We ran MACE-MPA-0 (machine-learned potential) on Mg3InGe8 (space group R-3m) and found that its volume is 21.9 Å³/atom.